| crystal | symmetry | system | method | remark | result |
|---|---|---|---|---|---|
| MgPtPdSi | F-43m | - | SCAN+rVV10 | - | near-Fermi-level density of states (DOS, window half-width ≈ 0.2 eV) 0.365 states/eV per atom; ⟨vF⟩ 8.666 10⁵ m/s |
| CuRh2Si | No. 225 | - | r²SCAN+SOC | - | near-Fermi-level density of states (DOS, window half-width ≈ 0.2 eV) 0.361 states/eV per atom; ⟨vF⟩ 5.531 10⁵ m/s |
| AlRh3 | No. 221 | - | MS0 | - | near-Fermi-level density of states (DOS, window half-width ≈ 0.2 eV) 0.831 states/eV per atom; ⟨vF⟩ 3.632 10⁵ m/s |
| CuBaSi | No. 187 | - | DFT-HSE06 | - | near-Fermi-level density of states (DOS, window half-width ≈ 0.2 eV) 0.431 states/eV per atom; ⟨vF⟩ 5.976 10⁵ m/s |
| LaBa3 | No. 123 | - | DFT-PBEsol | doubtful | near-Fermi-level density of states (DOS, window half-width ≈ 0.2 eV) 1.232 states/eV per atom; unscreened plasma energy averaged over polarisation directions 2.778 eV; Drude ħω_p (ab-plane component) 2.813 eV |
| delta-TiN | - | - | SCAN+rVV10 | - | near-Fermi-level density of states (DOS, window half-width ≈ 0.2 eV) 0.402 states/eV per atom; ⟨vF⟩ 7.374 10⁵ m/s |
| Fe7Mn | No. 225 | fixed MnNi7 cell | DFT-HSE06 | - | near-Fermi-level density of states (DOS, window half-width ≈ 0.2 eV) 0.422 states/eV per atom; electron spin polarization in an energy window around EF -52.42 %; largest single-site spin moment (m_max) 3.695 μ_B |
| WHfS2Se2 | No. 12 | - | rVV10 | - | near-Fermi-level density of states (DOS, window half-width ≈ 0.2 eV) 0.587 states/eV per atom; Hill shear modulus 26.82 GPa; E_VRH 66.26 GPa; ν_VRH 0.235 |
| Al3Rh2Ti | No. 123 | under biaxial strain of -0.75% in the (001) plane | MS-PBEl | - | near-Fermi-level density of states (DOS, window half-width ≈ 0.2 eV) 0.404 states/eV per atom; E_strained − E_unstrained 1.024 meV/atom; mean biaxial stress (tension positive) -1.520 GPa |
| Cu4TiAgPt4 | No. 47 | - | DFT-HSE06 | - | near-Fermi-level density of states (DOS, window half-width ≈ 0.2 eV) 0.308 states/eV per atom |
| PbV5 | No. 65 | - | r²SCAN+rVV10 | - | near-Fermi-level density of states (DOS, window half-width ≈ 0.2 eV) 0.849 states/eV per atom |
| Ru2ZrSc | No. 123 | - | DFT (LDA) | - | near-Fermi-level density of states (DOS, window half-width ≈ 0.2 eV) 0.365 states/eV per atom; ⟨vF⟩ 7.051 10⁵ m/s |
| NiRh2CoLa2 | No. 12 | uniaxial [010] strain of +0.8% | DFT-PBEsol | - | near-Fermi-level density of states (DOS, window half-width ≈ 0.2 eV) 0.782 states/eV per atom; E_strained − E_unstrained 0.436 meV/atom; uniaxial normal stress (compression negative) 0.980 GPa |
| VZn3Cu2 | P4/mmm | - | HISS+SOC | - | near-Fermi-level density of states (DOS, window half-width ≈ 0.2 eV) 0.275 states/eV per atom |
| GaInCa2N2 | No. 99 | at a pressure of 9 GPa | DFT (LDA) | - | near-Fermi-level density of states (DOS, window half-width ≈ 0.2 eV) 0.134 states/eV per atom |
| ε-Ti2N | - | ε = +1.5% along [110], all other strain components zero | BLYP | - | near-Fermi-level density of states (DOS, window half-width ≈ 0.2 eV) 0.512 states/eV per atom |
| Cu3ZrS4 | No. 215 | - | DFT-HSE06 | doubtful: the average over energy may be far from the value at the Fermi level itself, and can even change the other way | near-Fermi-level density of states (DOS, window half-width ≈ 0.2 eV) 0.914 states/eV per atom |
| Co2RuFeZr2Sc2 | No. 107 | under biaxial strain of +1.2% in the (001) plane | r²SCAN+rVV10 | - | near-Fermi-level density of states (DOS, window half-width ≈ 0.2 eV) 0.376 states/eV per atom; E_strained − E_unstrained 4.811 meV/atom; mean biaxial stress (tension positive) 4.016 GPa |
| GaZr2P | No. 166 | - | DFT-r2SCAN | - | near-Fermi-level density of states (DOS, window half-width ≈ 0.2 eV) 0.241 states/eV per atom; ⟨vF⟩ 3.887 10⁵ m/s; unscreened plasma energy averaged over polarisation directions 1.899 eV; Drude ħω_p (ab-plane component) 1.980 eV; free-carrier plasma energy in the c direction 1.725 eV; direction-averaged ρλ 60.13 10⁻¹⁶ Ω m² |
| Ti3AlC | Pm-3m | +1.5% uniaxial strain along [110] | DFT-r2SCAN | - | near-Fermi-level density of states (DOS, window half-width ≈ 0.2 eV) 0.580 states/eV per atom; E_strained − E_unstrained 2.433 meV/atom; uniaxial normal stress (compression negative) 3.574 GPa |
| CuPdTi2 | No. 123 | - | AM05 | - | near-Fermi-level density of states (DOS, window half-width ≈ 0.2 eV) 1.337 states/eV per atom; ⟨vF⟩ 2.563 10⁵ m/s |
| Cr3Ta4 | No. 191 | ε = +3.6% along [0001], all other strain components zero | DFT (LDA) | - | near-Fermi-level density of states (DOS, window half-width ≈ 0.2 eV) 0.851 states/eV per atom |
| RhPt2 | No. 139 | - | r²SCAN+rVV10 | - | near-Fermi-level density of states (DOS, window half-width ≈ 0.2 eV) 1.836 states/eV per atom; ⟨vF⟩ 3.740 10⁵ m/s |
| LaZr2Ga2 | I4/mmm | - | DFT-PBEsol | - | near-Fermi-level density of states (DOS, window half-width ≈ 0.2 eV) 1.131 states/eV per atom; unscreened plasma energy averaged over polarisation directions 4.305 eV; Drude ħω_p (ab-plane component) 4.168 eV; free-carrier plasma energy in the c direction 4.566 eV; direction-averaged ρλ 10.54 10⁻¹⁶ Ω m²; (ρλ)_ab 10.72 10⁻¹⁶ Ω m² |
| AlNi5As | No. 123 | - | LAK | - | near-Fermi-level density of states (DOS, window half-width ≈ 0.2 eV) 0.209 states/eV per atom |
| MnPdLaGe2 | No. 119 | - | DFT-PBEsol | - | near-Fermi-level density of states (DOS, window half-width ≈ 0.2 eV) 0.510 states/eV per atom; electron spin polarization in an energy window around EF -1.41 %; largest single-site spin moment (m_max) 3.363 μ_B |
| PtRu | No. 123 | [100], [001] shear strain component = +6.75% | DFT-r2SCAN | - | near-Fermi-level density of states (DOS, window half-width ≈ 0.2 eV) 1.381 states/eV per atom; ⟨vF⟩ 4.824 10⁵ m/s; E_strained − E_unstrained 42.56 meV/atom; shearing stress 13.85 GPa |
| Pt2SSe2Te | No. 156 | - | vdW-DF3-opt2 | - | near-Fermi-level density of states (DOS, window half-width ≈ 0.2 eV) 0.327 states/eV per atom |
| Mo5W3 | No. 69 | - | BEEF-vdW | - | near-Fermi-level density of states (DOS, window half-width ≈ 0.2 eV) 0.583 states/eV per atom |
| Ti2MoNi | P4/mmm | - | DFT-r2SCAN | - | near-Fermi-level density of states (DOS, window half-width ≈ 0.2 eV) 0.886 states/eV per atom |
| CoIrYSi2 | No. 119 | - | optB88-vdW | - | near-Fermi-level density of states (DOS, window half-width ≈ 0.2 eV) 0.467 states/eV per atom |
| LaYRuPd | F-43m | - | DFT-r2SCAN | - | near-Fermi-level density of states (DOS, window half-width ≈ 0.2 eV) 0.559 states/eV per atom; ⟨vF⟩ 3.910 10⁵ m/s; unscreened plasma energy averaged over polarisation directions 3.589 eV; direction-averaged ρλ 16.12 10⁻¹⁶ Ω m² |